Simulation summary

In₃GaP₄ (space group Amm2, No. 38), -1.5% biaxial strain in the (001) plane
functional: DFT (LDA)
hole eff. mass (directional harmonic avg.): 0.125 m0
E_strain: 3.625 meV per atom
direction-averaged in-plane stress σip (positive for tension): -1.633 GPa

GeSi₇ (space group R3m, No. 160)
functional: DFT-r2SCAN
calculated density: 2.733 g/cm3
mean distance to the closest neighbouring atom: 2.360 Å
length of lattice vector a: 3.867 Å
cell length c: 37.88 Å
mean distance d_avg of the 4 nearest atoms from the Ge site: 2.385 Å

SrTi₂ZrO₆ (space group P4/mmm, No. 123)
functional: DFT-PBEsol
average DOS within approximately ±0.2 eV of the Fermi level: 0.506 states/eV per atom

BiFe2AlO6 (space group R3), -3% biaxial strain in the (0001) plane
functional: DFT-PBE
hole eff. mass (directional harmonic avg.): 2.112 m0
largest atomic spin magnetic moment: 3.413 μB
E_strain: 18.59 meV per atom
direction-averaged in-plane stress σip (positive for tension): -8.808 GPa

Cs2SnGeI6 (space group P4/m)
functional: PET-OMAD-S (machine-learned potential)
remark: without LO-TO splitting
highest optical phonon frequency at Γ: 118 cm^-1

Cs₃TaO₈ (space group I4̄2m, No. 121)
functional: mBJ
calculated minimum vertical band gap: 5.386 eV

Al₂CS (space group R3m, No. 160)
functional: DFT-PBEsol
elastic stiffness constant C13: 34.18 GPa
elastic stiffness constant C33: 169.6 GPa
elastic stiffness constant C44: 43.77 GPa

LaYGeI₂, atomically thin sheet, -0.75% biaxial strain in its plane
functional: DFT-PBE
mean distance to the closest neighbouring atom: 3.081 Å
separation of the outermost nuclei along the surface normal: 7.364 Å
shortest Y–neighbor distance in the first coordination shell: 2.945 Å
first-shell Y bond distance (max.): 3.181 Å

WGeSi (space group Cmcm, No. 63)
functional: DFT-PBE
V/N: 15 Å³/atom

HfZrMoSe₆, atomically thin sheet
functional: DFT-PBE
average DOS within approximately ±0.2 eV of the Fermi level: 0.396 states/eV per atom
DOS spin polarization near EF: 55.47 %
largest atomic spin magnetic moment: 1.487 μB

TaNbC₂ (space group P6̄, No. 174), at 10 GPa
functional: PET-OMat-S (machine-learned potential)
V/N: 12 Å³/atom

Bi₂O₂Te (space group I4/mmm, No. 139)
functional: CHGNet 0.3.0 (machine-learned potential)
B0: 71 GPa

HgZn₂S₃ (space group P3m1, No. 156), +0.5% biaxial strain in the (0001) plane
functional: PET-MAD-S 1.6 (machine-learned potential)
E_strain: 0.404 meV per atom
direction-averaged in-plane stress σip (positive for tension): 0.584 GPa

A15 V₃Ga (space group Pm3̄n, No. 223)
functional: SCAN
average DOS within approximately ±0.2 eV of the Fermi level: 1.209 states/eV per atom
DOS spin polarization near EF: -30.59 %
largest atomic spin magnetic moment: 0.462 μB

Ba₂ZrTiO₆ (space group Fm3̄m, No. 225), +3% biaxial strain in the (001) plane
functional: DFT-PBE
calculated density: 5.802 g/cm3
mean distance to the closest neighbouring atom: 2.212 Å
shortest O–neighbor distance in the first coordination shell: 1.954 Å
first-shell O bond distance (max.): 2.170 Å
relative change in the (001) interplanar spacing: -1.732 %

Sn5ZnO6 (space group Pmm2)
functional: HSE06@PBE
calculated bandgap energy: 0.5 eV

MgAl (space group P4/mmm, No. 123)
functional: PET-MAD-S 1.6 (machine-learned potential)
lowest zone-centre optic mode frequency (negative when imaginary): 210.7 cm^-1

SnPtS4 (space group P3m1), +0.8% biaxial strain in the (0001) plane
functional: PBE+D3(BJ)
length of lattice vector a: 3.639 Å
cell length c: 10.83 Å
calculated density: 5.912 g/cm3
mean distance to the closest neighbouring atom: 2.491 Å
shortest S–neighbor distance in the first coordination shell: 2.407 Å
first-shell S bond distance (max.): 2.576 Å

CrB-type NiB, -0.75% uniaxial strain along [001]
functional: DFT-PBEsol
lowest zone-centre optic mode frequency (negative when imaginary): 210.6 cm^-1

W₂Mo₂Se₇Te (space group P3m1, No. 156)
functional: PBE+D3(BJ)
effective mass of electrons: 0.55 m0

Sn₆S₅Se (space group P3̄m1, No. 164)
functional: PET-OMAD-S (machine-learned potential)
V/N: 24 Å³/atom

InGa₅As₆ (space group P3m1, No. 156)
functional: MACE-MPA-0+D3(BJ) (machine-learned potential)
arithmetic mean of the Voigt and Reuss shear moduli: 30.40 GPa
E_VRH: 79.53 GPa
elastic stiffness constant C11: 110.5 GPa
elastic stiffness constant C12: 53.48 GPa
elastic stiffness constant C13: 36.64 GPa
elastic stiffness constant C33: 148.0 GPa

Ti4GaAl3 (space group Pmmm), +1% biaxial strain in the (010) plane
functional: MACE-MPA-0 (machine-learned potential)
E_strain: 2.428 meV per atom
direction-averaged in-plane stress σip (positive for tension): 2.421 GPa

Li2SrNb2O7 (space group I4/mmm)
functional: vdW-DF-C09
hole eff. mass (directional harmonic avg.): 1.579 m0